Computed values

amorphous In-Ga oxide (In:Ga = 1:2), O atom (bonded to 2 In and 1 Ga at 1.82 to 2.17 Å), defect-free, quenched sample 6 by r2SCAN with semicore states (remark: such values missed their lab check; a learned potential made the glass; the sign means little, as η is near 1) → ¹⁷O quadrupole coupling constant (C_Q) 4.92 MHz
amorphous gallium-zinc oxide (1:2 Ga:Zn), O atom (bonded to 2 Ga and 1 Zn; 3.25 Å from the defect) at an O vacancy with one H 3.9 Å away (charge -1; as H on metal; the missing O was bonded to 4 Zn; the metals nearest to the vacant site are Zn at 1.6 Å, Zn at 1.8 Å, Zn at 1.9 Å, Zn at 2.1 Å and Zn at 2.9 Å) by LAK on r2SCAN geometries (remark: such values missed their lab check; a learned potential made the glass; it may ionize in a larger cell; metals trap two of the electrons, and in HSE06 such forms are almost never as stable as charge +1) → ¹⁷O quadrupole coupling constant (C_Q) 4.86 MHz
amorphous Ga-Zn oxide (Ga:Zn = 1:1), O atom (bonded to 2 Ga and 1 Zn; 2.71 Å from the defect) at interstitial H (charge -1; as H on metal; nearest metals Zn at 1.6 Å, Ga at 1.8 Å, Zn at 2.4 Å, Ga at 3.0 Å and Zn at 3.1 Å) by r2SCAN (remark: such values missed their lab check; a learned potential made the glass; usually not the lowest form at this charge) → ¹⁷O quadrupole coupling constant (C_Q) 5.25 MHz, electric field gradient asymmetry parameter 0.25
amorphous indium-zinc oxide (2:1 In:Zn), O atom (bonded to 3 In and 1 Zn; 3.24 Å from the defect) at interstitial H (charge -1; as H on metal; nearest metals In at 1.9 Å, In at 2.0 Å, Zn at 2.9 Å, In at 3.1 Å and In at 3.1 Å) by r2SCAN (remark: such values missed their lab check; a learned potential made the glass; usually not the lowest form at this charge) → ¹⁷O quadrupole coupling constant (C_Q) 2.55 MHz, electric field gradient asymmetry parameter 0.55
amorphous In-Ga-Zn-O (In:Ga:Zn = 2:3:1), O atom (bonded to 1 In, 1 Ga and 1 Zn; 3.02 Å from the defect) at interstitial H (charge +1; as a hydroxyl; nearest metals Zn at 2.3 Å, Zn at 2.4 Å, Ga at 2.4 Å, Ga at 2.5 Å and In at 3.0 Å) by r2SCAN (remark: such values missed their lab check; a learned potential made the glass) → ¹⁷O quadrupole coupling constant (C_Q) 4.44 MHz, electric field gradient asymmetry parameter 0.37
amorphous In-Ga-Zn-O (In:Ga:Zn = 2:1:3), O atom (bonded to 1 In and 3 Zn; 3.72 Å from the defect) at interstitial H (charge +1; as a hydroxyl; nearest metals In at 2.4 Å, Zn at 2.4 Å, Zn at 2.5 Å, Zn at 2.6 Å and Zn at 2.7 Å) by r2SCAN (remark: such values missed their lab check; a learned potential made the glass) → ¹⁷O quadrupole coupling constant (C_Q) 1.29 MHz, electric field gradient asymmetry parameter 0.71
InGaZnO4 in the amorphous state, O atom (bonded to 2 Ga and 1 Zn; 2.73 Å from the defect) at an O vacancy with one H 2.6 Å away (charge -1; as H on metal; the missing O was bonded to 1 In, 1 Ga and 1 Zn; the metals nearest to the vacant site are In at 1.5 Å, Ga at 1.6 Å, Ga at 2.6 Å, Ga at 3.5 Å and Ga at 3.6 Å) by HSE06 on r2SCAN geometries (remark: such values missed their lab check; a learned potential made the glass; the structure isn't a minimum in HSE06; metals trap two of the electrons, and in HSE06 such forms are almost never as stable as charge +1) → ¹⁷O quadrupole coupling constant (C_Q) 4.33 MHz
amorphous In-Ga-Zn-O (In:Ga:Zn = 3:2:1), O atom (bonded to 1 Ga and 2 Zn at 1.84 to 1.97 Å), quenched, defect-free, sample ID 8 by LAK on r2SCAN geometries (remark: such values missed their lab check; a learned potential made the glass) → ¹⁷O quadrupole coupling constant (C_Q) -4.24 MHz
amorphous gallium-zinc oxide (1:5 Ga:Zn), O atom (bonded to 4 Zn; 2.37 Å from the defect) at interstitial H (charge +1; as a hydroxyl; nearest metals Zn at 2.3 Å, Zn at 2.3 Å, Zn at 2.5 Å, Zn at 2.6 Å and Zn at 2.6 Å) by LAK on r2SCAN geometries (remark: such values missed their lab check; a learned potential made the glass) → ¹⁷O quadrupole coupling constant (C_Q) 2.71 MHz
amorphous In-Ga oxide (In:Ga = 2:1), O atom (bonded to 2 In and 2 Ga; 3.97 Å from the defect) at an O vacancy holding one H (charge -1; as H on metal; the missing O was bonded to 2 In and 1 Ga; nearest metals Ga at 1.9 Å, In at 2.1 Å, In at 2.3 Å, In at 3.2 Å and Ga at 3.3 Å) by HSE06 on r2SCAN geometries (remark: such values missed their lab check; a learned potential made the glass; metals trap two of the electrons, and in HSE06 such forms are almost never as stable as charge +1) → ¹⁷O quadrupole coupling constant (C_Q) -1.98 MHz
amorphous indium-zinc oxide (1:2 In:Zn), O atom (bonded to 1 In and 3 Zn at 1.97 to 2.37 Å), quenched, defect-free, sample ID 3 by r2SCAN with semicore states (remark: such values missed their lab check; a learned potential made the glass) → ¹⁷O quadrupole coupling constant (C_Q) 2.51 MHz
amorphous In-Ga-Zn-O (In:Ga:Zn = 1:4:1), O atom (bonded to 2 Ga and 1 Zn; 3.00 Å from the defect) (the lower in coupling of 2 such) at an O vacancy holding one H (charge +1; as H on metal; the missing O was bonded to 1 In, 2 Ga and 1 Zn; nearest metals Ga at 1.8 Å, In at 2.3 Å, Ga at 2.8 Å, Zn at 2.9 Å and Zn at 3.2 Å) by LAK on r2SCAN geometries (remark: such values missed their lab check; a learned potential made the glass) → ¹⁷O quadrupole coupling constant (C_Q) 4.59 MHz
amorphous In-Ga oxide (In:Ga = 1:5), O atom (bonded to 3 Ga; 2.77 Å from the defect) at an O vacancy holding one H (charge -1; as H on metal; the missing O was bonded to 1 In and 2 Ga; nearest metals Ga at 1.7 Å, In at 1.9 Å, Ga at 2.1 Å, Ga at 3.1 Å and Ga at 3.6 Å) by r2SCAN (remark: such values missed their lab check; a learned potential made the glass; metals trap two of the electrons, and in HSE06 such forms are almost never as stable as charge +1) → ¹⁷O quadrupole coupling constant (C_Q) 6.07 MHz, electric field gradient asymmetry parameter 0.17
amorphous In-Ga-Zn-O (In:Ga:Zn = 2:1:2), O atom (bonded to 3 In and 1 Zn; 3.08 Å from the defect) at an O vacancy holding one H (charge +1; as H on metal; the missing O was bonded to 2 In and 1 Ga; nearest metals In at 2.0 Å, Ga at 2.0 Å, In at 2.1 Å, Ga at 3.2 Å and Zn at 3.6 Å) by r2SCAN (remark: such values missed their lab check; a learned potential made the glass; includes a lasting rearrangement of the glass) → ¹⁷O quadrupole coupling constant (C_Q) -1.34 MHz, electric field gradient asymmetry parameter 0.48
amorphous gallium-zinc oxide (5:1 Ga:Zn), O atom (bonded to 3 Ga at 1.82 to 1.98 Å) (the lower in coupling of 2 such), quenched, defect-free, sample ID 6 by r2SCAN with semicore states (remark: such values missed their lab check; a learned potential made the glass) → ¹⁷O quadrupole coupling constant (C_Q) 5.23 MHz
amorphous In-Ga-Zn-O (In:Ga:Zn = 4:1:1), O atom (bonded to 2 In and 1 Ga at 1.84 to 2.13 Å), quenched, defect-free, sample ID 7 by r2SCAN with semicore states (remark: such values missed their lab check; a learned potential made the glass) → ¹⁷O quadrupole coupling constant (C_Q) 5.43 MHz